With rev-vdW-DF2, we obtain for RbKLa₂Te₄ (No. 12) (remark: doubtful: it includes the strain energy of another functional's geometry) an E_form of -1.50 eV atom⁻¹.